Compound  Symmetry  Case  Functional  Calculated smallest direct gap [eV]
Ag5PO4F2  Amm2  -1.5% uniaxial strain along [100]  r2SCAN meta-GGA  0.715